Computed values

a polar o-phase (Pca21) Hf$_{0.5}$Zr$_{0.5}$O$_2$ (100) film with 2 layers of metal ions and vacuum on both sides ([001] polar axis, Hf and Zr on alternating atomic planes, H$_2$O adsorbed on both surfaces at 2 per 26 Å² each) was studied in PBEsol on r2SCAN+rVV10 geometries (remark: not checked against measurements; sensitive to the arrangement of H), where its ΔE$_{vac}$ (P+ surface minus P− surface) equals -0.16 eV. a polar o-phase (Pca21) ZrO$_2$ (111) film with 5 layers of metal ions and vacuum on both sides (polar axis along c, 4 H$_2$O adsorbed on each surface per 46 Å² cell) was studied in r2SCAN on r2SCAN+rVV10 geometries (remark: not checked against measurements; some molecules are loosely bound and turn easily; sensitive to the arrangement of H), where its ΔE$_{vac}$ (P+ surface minus P− surface) equals -3.08 eV. Within r2SCAN on r2SCAN+rVV10 geometries, a polar o-phase (Pca21) HfO$_2$ (101) film with 8 layers of metal ions and vacuum on both sides (polar c axis, 1 O adsorbed as peroxide per 36 Å² cell on each surface) (remark: not checked against measurements; it may have no barrier to the lower form; only metastable) is found to have a ΔE$_{vac}$ (P+ surface minus P− surface) of -2.16 eV.